DFT results

Crystal & Space group & System & Functional & Remark & Total spin magnetic moment of the cell [Bohr magnetons] & max. atomic spin moment m_s [Bohr magnetons] \\
\hline
perovskite ytterbium chromite & - & neutral oxygen vacancy (4-fold site), 40 atoms per supercell & r2SCAN meta-GGA & 4f levels left out; 4f moments left out & 24 & 2.869 \\
BaSr₂CrF₈ (barium strontium chromium fluoride) & P-1 & neutral copper interstitial defect, 36 atoms per supercell & r2SCAN+rVV10 & - & 11 & 3.249 \\